Calculated properties

Task: estimate the PBE0-D3(BJ)//ωB97X-D3(BJ) result for the gas-phase dissociative electron attachment e⁻ + GeMe3 → GeMe2 + CH3⁻ (remark: not checked against measurements; a structure keeps a stray imaginary mode).
Answer: E_th (thermochemical, 0 K) 2.20 eV

Q: What does r2SCAN-D4//ωB97X-D3(BJ) give for the capture of a free electron by vapor-phase WF3(OH) with dissociation to WF3⁻ + OH (remark: not checked against measurements)?
A: The E_th (thermochemical, 0 K) is 3.49 eV.

Q: What does PBE0-D3(BJ)//ωB97X-D3(BJ) give for Al(CF3)⁺ formation from gas-phase AlH(CF3) (e⁻ + AlH(CF3) → Al(CF3)⁺ + H + 2e⁻) (remark: not checked against measurements)?
A: The E_th (thermochemical, 0 K) is 10.40 eV.

Task: estimate the r2SCAN-D4//ωB97X-D3(BJ) result for the gas-phase dissociative electron attachment e⁻ + SnCl2(NMe3) → SnCl2⁻ + NMe3 (remark: not checked against measurements).
Answer: E_th (thermochemical, 0 K) -0.50 eV

Task: estimate the CCSD(T)//ωB97X-D3(BJ) result for the gas-phase ion-pair formation e⁻ + MeNH2 → CH2NH2⁺ + H⁻ + e⁻ (parent molecule: methylamine) (remark: not checked against measurements).
Answer: E_th (thermochemical, 0 K) 9.44 eV

Q: What does PBE0-D3(BJ)//ωB97X-D3(BJ) give for the gas-phase dissociative electron attachment e⁻ + InHMeCl → InHCl⁻ + CH3 (remark: not checked against measurements)?
A: The E_th (thermochemical, 0 K) is 0.49 eV.

Task: estimate the B2GP-PLYP-D3(BJ)//ωB97X-D3(BJ) result for the gas-phase ion-pair formation e⁻ + NMe3 → CH2NMe2⁺ + H⁻ + e⁻ (parent molecule: trimethylamine) (remark: not checked against measurements).
Answer: E_th (thermochemical, 0 K) 8.76 eV

Task: estimate the r2SCAN-D4//ωB97X-D3(BJ) result for CH2FCF2⁺ formation from gas-phase CH2FCHF2 (e⁻ + CH2FCHF2 → CH2FCF2⁺ + H + 2e⁻) (parent molecule: 1,1,2-trifluoroethane).
Answer: E_th (thermochemical, 0 K) 12.38 eV

Task: estimate the B2GP-PLYP-D3(BJ)//ωB97X-D3(BJ) result for the gas-phase dissociative ionization e⁻ + Ta(NtBu)F3 → TaF3 + NtBu⁺ (rearranged) + 2 e⁻ (remark: not checked against measurements).
Answer: E_th (thermochemical, 0 K) 12.16 eV

Q: What does PBE0-D3(BJ)//ωB97X-D3(BJ) give for the gas-phase dissociative electron attachment e⁻ + MoCl2(OMe) → MoCl(OMe)⁻ + Cl (remark: not checked against measurements)?
A: The E_th (thermochemical, 0 K) is 2.75 eV.

Task: estimate the r2SCAN-D4//ωB97X-D3(BJ) result for the gas-phase dissociative electron attachment e⁻ + In(hfac) → In⁻ + hfac (hfac: hexafluoroacetylacetonato) (remark: not checked against measurements; an atom's spin-orbit lowering may be too small).
Answer: E_th (thermochemical, 0 K) 3.82 eV

Task: estimate the B2GP-PLYP-D3(BJ)//ωB97X-D3(BJ) result for the gas-phase ion-pair formation e⁻ + AlMe(NH2)2 → Al(NH2)2⁺ + CH3⁻ + e⁻ (remark: not checked against measurements).
Answer: E_th (thermochemical, 0 K) 10.21 eV

Task: estimate the ωB97M-V//ωB97X-D3(BJ) result for the gas-phase dissociative ionization e⁻ + BH2(NHMe) → BH2⁺ + NHMe + 2 e⁻ (remark: not checked against measurements).
Answer: E_th (thermochemical, 0 K) 14.07 eV

Task: estimate the CCSD(T)//ωB97X-D3(BJ) result for the gas-phase dissociative ionization e⁻ + MoO2Et → MoO2⁺ + C2H5 + 2 e⁻ (remark: not checked against measurements; some of this molecule's thresholds have a large triples correction).
Answer: E_th (thermochemical, 0 K) 11.62 eV

Q: What does ωB97M-V//ωB97X-D3(BJ) give for the gas-phase ion-pair formation e⁻ + MoCl4(PMe3)2 → MoCl4(PMe3)⁻ + PMe3⁺ + e⁻ (remark: not checked against measurements)?
A: The E_th (thermochemical, 0 K) is 6.31 eV.

Q: What does ωB97M-V//ωB97X-D3(BJ) give for the gas-phase dissociative ionization e⁻ + 2-C5F8 → CF3CCCF2CF2 + F⁺ + 2 e⁻ (parent molecule: octafluoro-2-pentyne)?
A: The E_th (thermochemical, 0 K) is 22.78 eV.